{"compound": "LaZrSn intermetallic", "space_group": "I4/mmm", "method": "r2SCAN meta-GGA", "log moment slope with log volume": 0.75, "hydrostatic bulk modulus [GPa]": 65.7}
{"compound": "LaMgFeAl2", "space_group": "P4/mmm", "method": "r2SCAN meta-GGA", "log moment slope with log volume": 1.86, "hydrostatic bulk modulus [GPa]": 62.6}